Within HSE06+SOC, n-type carriers in Li₄P₄O₈N₄H₄·4H₂O in P1̄ is found to have a Seebeck coefficient at 600 K (doping 1e+18 per cm³) of -516 μV/K, a Seebeck coefficient at 600 K (doping 1e+19 per cm³) of -320 μV/K and a Seebeck coefficient at 600 K (doping 1e+20 per cm³) of -141 μV/K. P-type conduction in Ag(XeF₂)₂(PF₆) in I4/mcm was studied in r2SCAN+SOC, where its Seebeck coefficient at 600 K (doping 1e+18 per cm³) equals 679 μV/K, its Seebeck coefficient at 600 K (doping 1e+19 per cm³) equals 481 μV/K, its Seebeck coefficient at 600 K (doping 1e+20 per cm³) equals 283 μV/K and its Seebeck coefficient at 600 K (doping 1e+21 per cm³) equals 95 μV/K. N-type carriers in Ba₃WO₆ in Fm3̄m was studied in HSE06+SOC, where its Seebeck coefficient at 600 K (doping 1e+18 per cm³) equals -651 μV/K, its Seebeck coefficient at 600 K (doping 1e+19 per cm³) equals -453 μV/K, its Seebeck coefficient at 600 K (doping 1e+20 per cm³) equals -259 μV/K and its Seebeck coefficient at 600 K (doping 1e+21 per cm³) equals -98 μV/K. N-type carriers in monoclinic wolframite ScNbO₄ was studied in r2SCAN+SOC, where its Seebeck coefficient at 600 K (doping 1e+18 per cm³) equals -783 μV/K, its Seebeck coefficient at 600 K (doping 1e+19 per cm³) equals -585 μV/K, its Seebeck coefficient at 600 K (doping 1e+20 per cm³) equals -390 μV/K and its Seebeck coefficient at 600 K (doping 1e+21 per cm³) equals -213 μV/K. Within r2SCAN+SOC, n-type carriers in BaLaCuO₃ in Cmcm is found to have a Seebeck coefficient at 600 K (doping 1e+18 per cm³) of -683 μV/K, a Seebeck coefficient at 600 K (doping 1e+19 per cm³) of -485 μV/K, a Seebeck coefficient at 600 K (doping 1e+20 per cm³) of -286 μV/K and a Seebeck coefficient at 600 K (doping 1e+21 per cm³) of -96 μV/K. Within r2SCAN+SOC, p-type conduction in LiBaP in P6₃/mmc is found to have a Seebeck coefficient at 600 K (doping 1e+18 per cm³) of 592 μV/K, a Seebeck coefficient at 600 K (doping 1e+19 per cm³) of 397 μV/K, a Seebeck coefficient at 600 K (doping 1e+20 per cm³) of 218 μV/K and a Seebeck coefficient at 600 K (doping 1e+21 per cm³) of 96 μV/K. Within r2SCAN+SOC, electrons in Ba6Sc2W3O18 in R-3m is found to have a Seebeck coefficient at 600 K (doping 1e+18 per cm³) of -764 μV/K, a Seebeck coefficient at 600 K (doping 1e+19 per cm³) of -566 μV/K, a Seebeck coefficient at 600 K (doping 1e+20 per cm³) of -367 μV/K and a Seebeck coefficient at 600 K (doping 1e+21 per cm³) of -163 μV/K. Within HSE06+SOC, holes in BaSn3O4 in P-62c is found to have a Seebeck coefficient at 600 K (doping 1e+18 per cm³) of 645 μV/K, a Seebeck coefficient at 600 K (doping 1e+19 per cm³) of 447 μV/K, a Seebeck coefficient at 600 K (doping 1e+20 per cm³) of 252 μV/K and a Seebeck coefficient at 600 K (doping 1e+21 per cm³) of 86 μV/K. P-type conduction in Ag₂Al₂SeS₃ in C2 was studied in HSE06+SOC, where its Seebeck coefficient at 600 K (doping 1e+18 per cm³) equals 777 μV/K, its Seebeck coefficient at 600 K (doping 1e+19 per cm³) equals 579 μV/K, its Seebeck coefficient at 600 K (doping 1e+20 per cm³) equals 381 μV/K and its Seebeck coefficient at 600 K (doping 1e+21 per cm³) equals 186 μV/K. P-type conduction in Ag₂HfF₆ in P6̄2m was studied in HSE06+SOC (remark: The holes are so heavy that they may hop rather than move in bands, which the calculation assumes), where its Seebeck coefficient at 600 K (doping 1e+18 per cm³) equals 866 μV/K, its Seebeck coefficient at 600 K (doping 1e+19 per cm³) equals 668 μV/K, its Seebeck coefficient at 600 K (doping 1e+20 per cm³) equals 470 μV/K and its Seebeck coefficient at 600 K (doping 1e+21 per cm³) equals 276 μV/K. N-type carriers in SrAgTeF in P4/nmm was studied in r2SCAN+SOC, where its Seebeck coefficient at 600 K (doping 1e+18 per cm³) equals -415 μV/K, its Seebeck coefficient at 600 K (doping 1e+19 per cm³) equals -225 μV/K and its Seebeck coefficient at 600 K (doping 1e+20 per cm³) equals -79 μV/K. Within HSE06+SOC, n-type carriers in LiLa₂VO₆ in P1̄ (remark: The electrons are so heavy that they may hop rather than move in bands, which the calculation assumes) is found to have a Seebeck coefficient at 600 K (doping 1e+18 per cm³) of -819 μV/K, a Seebeck coefficient at 600 K (doping 1e+19 per cm³) of -621 μV/K, a Seebeck coefficient at 600 K (doping 1e+20 per cm³) of -422 μV/K and a Seebeck coefficient at 600 K (doping 1e+21 per cm³) of -222 μV/K. Within HSE06+SOC, holes in cubic Na3Sb in Fm-3m is found to have a Seebeck coefficient at 600 K (doping 1e+18 per cm³) of 650 μV/K, a Seebeck coefficient at 600 K (doping 1e+19 per cm³) of 452 μV/K, a Seebeck coefficient at 600 K (doping 1e+20 per cm³) of 262 μV/K and a Seebeck coefficient at 600 K (doping 1e+21 per cm³) of 111 μV/K. N-type carriers in GaAlO₃ in R32 was studied in r2SCAN+SOC, where its Seebeck coefficient at 600 K (doping 1e+18 per cm³) equals -445 μV/K, its Seebeck coefficient at 600 K (doping 1e+19 per cm³) equals -252 μV/K and its Seebeck coefficient at 600 K (doping 1e+20 per cm³) equals -92 μV/K. Within r2SCAN+SOC, electrons in KLiSO4 in P31c is found to have a Seebeck coefficient at 600 K (doping 1e+18 per cm³) of -519 μV/K, a Seebeck coefficient at 600 K (doping 1e+19 per cm³) of -323 μV/K and a Seebeck coefficient at 600 K (doping 1e+20 per cm³) of -144 μV/K. N-type carriers in β-NaFeO2-type CdGeN₂ was studied in r2SCAN+SOC, where its Seebeck coefficient at 600 K (doping 1e+18 per cm³) equals -348 μV/K, its Seebeck coefficient at 600 K (doping 1e+19 per cm³) equals -166 μV/K and its Seebeck coefficient at 600 K (doping 1e+20 per cm³) equals -52 μV/K. Within r2SCAN+SOC, electrons in BeGeAs2 in I-42d (remark: The undoped crystal's own electrons and holes change the coefficient by 10 μV/K or more up to 10¹⁸ per cm³ at 900 K, and the second set's often at heavier doping and lower temperature too. Those values hang on the gap, and on giving electrons and holes the same relaxation time. r2SCAN usually makes a gap too narrow. HSE06 gives these bands a gap of 1.19 eV) is found to have a Seebeck coefficient at 600 K (doping 1e+18 per cm³) of -525 μV/K, a Seebeck coefficient at 600 K (doping 1e+19 per cm³) of -330 μV/K, a Seebeck coefficient at 600 K (doping 1e+20 per cm³) of -161 μV/K and a Seebeck coefficient at 600 K (doping 1e+21 per cm³) of -88 μV/K. Within HSE06+SOC, n-type carriers in ZnBe₃Se₄ in P4̄3m is found to have a Seebeck coefficient at 600 K (doping 1e+18 per cm³) of -576 μV/K, a Seebeck coefficient at 600 K (doping 1e+19 per cm³) of -378 μV/K, a Seebeck coefficient at 600 K (doping 1e+20 per cm³) of -189 μV/K and a Seebeck coefficient at 600 K (doping 1e+21 per cm³) of -58 μV/K. Within r2SCAN+SOC, n-type carriers in SrSnS₃ in Pnma (remark: The undoped crystal's own electrons and holes change the coefficient by 10 μV/K or more up to 10¹⁸ per cm³ at 900 K, and the second set's often at heavier doping and lower temperature too. Those values hang on the gap, and on giving electrons and holes the same relaxation time. r2SCAN usually makes a gap too narrow. HSE06 gives these bands a gap of 1.61 eV) is found to have a Seebeck coefficient at 600 K (doping 1e+18 per cm³) of -615 μV/K, a Seebeck coefficient at 600 K (doping 1e+19 per cm³) of -418 μV/K, a Seebeck coefficient at 600 K (doping 1e+20 per cm³) of -226 μV/K and a Seebeck coefficient at 600 K (doping 1e+21 per cm³) of -69 μV/K. Within r2SCAN+SOC, p-type conduction in MgSiO₃ in Pbcn is found to have a Seebeck coefficient at 600 K (doping 1e+18 per cm³) of 760 μV/K, a Seebeck coefficient at 600 K (doping 1e+19 per cm³) of 561 μV/K, a Seebeck coefficient at 600 K (doping 1e+20 per cm³) of 363 μV/K and a Seebeck coefficient at 600 K (doping 1e+21 per cm³) of 165 μV/K. Within HSE06+SOC, p-type conduction in Ag₂SnGeS₄ in Pmn2₁ is found to have a Seebeck coefficient at 600 K (doping 1e+18 per cm³) of 662 μV/K, a Seebeck coefficient at 600 K (doping 1e+19 per cm³) of 464 μV/K, a Seebeck coefficient at 600 K (doping 1e+20 per cm³) of 267 μV/K and a Seebeck coefficient at 600 K (doping 1e+21 per cm³) of 88 μV/K. Within r2SCAN+SOC, n-type carriers in RbMnO₄ in Pnma (remark: The electrons are so heavy that they may hop rather than move in bands, which the calculation assumes) is found to have a Seebeck coefficient at 600 K (doping 1e+18 per cm³) of -821 μV/K, a Seebeck coefficient at 600 K (doping 1e+19 per cm³) of -622 μV/K, a Seebeck coefficient at 600 K (doping 1e+20 per cm³) of -424 μV/K and a Seebeck coefficient at 600 K (doping 1e+21 per cm³) of -230 μV/K. Within r2SCAN+SOC, p-type conduction in ordered SrSe₀.₂S₀.₈ in C2/m is found to have a Seebeck coefficient at 600 K (doping 1e+18 per cm³) of 631 μV/K, a Seebeck coefficient at 600 K (doping 1e+19 per cm³) of 434 μV/K, a Seebeck coefficient at 600 K (doping 1e+20 per cm³) of 246 μV/K and a Seebeck coefficient at 600 K (doping 1e+21 per cm³) of 101 μV/K. Holes in SiO2 in Fd-3m was studied in r2SCAN+SOC, where its Seebeck coefficient at 600 K (doping 1e+18 per cm³) equals 816 μV/K, its Seebeck coefficient at 600 K (doping 1e+19 per cm³) equals 618 μV/K, its Seebeck coefficient at 600 K (doping 1e+20 per cm³) equals 419 μV/K and its Seebeck coefficient at 600 K (doping 1e+21 per cm³) equals 221 μV/K. N-type carriers in Mg₃(BO₃)F₃ in P6₃/m was studied in HSE06+SOC, where its Seebeck coefficient at 600 K (doping 1e+18 per cm³) equals -497 μV/K, its Seebeck coefficient at 600 K (doping 1e+19 per cm³) equals -301 μV/K and its Seebeck coefficient at 600 K (doping 1e+20 per cm³) equals -126 μV/K. P-type conduction in In₂TeSe₂ in I4₁md was studied in HSE06+SOC, where its Seebeck coefficient at 600 K (doping 1e+18 per cm³) equals 574 μV/K, its Seebeck coefficient at 600 K (doping 1e+19 per cm³) equals 379 μV/K, its Seebeck coefficient at 600 K (doping 1e+20 per cm³) equals 204 μV/K and its Seebeck coefficient at 600 K (doping 1e+21 per cm³) equals 90 μV/K. Within r2SCAN+SOC, p-type conduction in Ag₂BeSnSe₄ in I4̄2m (remark: The undoped crystal's own electrons and holes change the coefficient by 10 μV/K or more up to 10¹⁸ per cm³ at 300 K, up to 10¹⁹ at 600 K and up to 10²⁰ at 900 K, and the second set's often at heavier doping and lower temperature too. Those values, of which some even have their sign reversed, hang on the gap, and on giving electrons and holes the same relaxation time. r2SCAN usually makes a gap too narrow. HSE06 gives these bands a gap of 0.64 eV) is found to have a Seebeck coefficient at 600 K (doping 1e+18 per cm³) of -88 μV/K, a Seebeck coefficient at 600 K (doping 1e+19 per cm³) of 144 μV/K, a Seebeck coefficient at 600 K (doping 1e+20 per cm³) of 273 μV/K and a Seebeck coefficient at 600 K (doping 1e+21 per cm³) of 122 μV/K. N-type carriers in Ca₂Sn₃O₈ in C2/m was studied in r2SCAN+SOC, where its Seebeck coefficient at 600 K (doping 1e+18 per cm³) equals -459 μV/K, its Seebeck coefficient at 600 K (doping 1e+19 per cm³) equals -264 μV/K and its Seebeck coefficient at 600 K (doping 1e+20 per cm³) equals -101 μV/K. Within r2SCAN+SOC, electrons in Ge8Se7S in P-1 (remark: The undoped crystal's own electrons and holes change the coefficient by 10 μV/K or more up to 10¹⁸ per cm³ at 900 K, and the second set's often at heavier doping and lower temperature too. Those values hang on the gap, and on giving electrons and holes the same relaxation time. r2SCAN usually makes a gap too narrow. HSE06 gives these bands a gap of 1.39 eV) is found to have a Seebeck coefficient at 600 K (doping 1e+18 per cm³) of -601 μV/K, a Seebeck coefficient at 600 K (doping 1e+19 per cm³) of -405 μV/K, a Seebeck coefficient at 600 K (doping 1e+20 per cm³) of -224 μV/K and a Seebeck coefficient at 600 K (doping 1e+21 per cm³) of -63 μV/K. N-type carriers in RbF·H₂O in Pnma was studied in HSE06+SOC, where its Seebeck coefficient at 600 K (doping 1e+18 per cm³) equals -495 μV/K, its Seebeck coefficient at 600 K (doping 1e+19 per cm³) equals -299 μV/K and its Seebeck coefficient at 600 K (doping 1e+20 per cm³) equals -124 μV/K. Within r2SCAN+SOC, p-type conduction in InOCl in Pmmn is found to have a Seebeck coefficient at 600 K (doping 1e+18 per cm³) of 795 μV/K, a Seebeck coefficient at 600 K (doping 1e+19 per cm³) of 597 μV/K, a Seebeck coefficient at 600 K (doping 1e+20 per cm³) of 398 μV/K and a Seebeck coefficient at 600 K (doping 1e+21 per cm³) of 201 μV/K. N-type carriers in Ba₂SrCa₃Te₆ in C2/m was studied in r2SCAN+SOC, where its Seebeck coefficient at 600 K (doping 1e+18 per cm³) equals -578 μV/K, its Seebeck coefficient at 600 K (doping 1e+19 per cm³) equals -380 μV/K, its Seebeck coefficient at 600 K (doping 1e+20 per cm³) equals -192 μV/K and its Seebeck coefficient at 600 K (doping 1e+21 per cm³) equals -54 μV/K.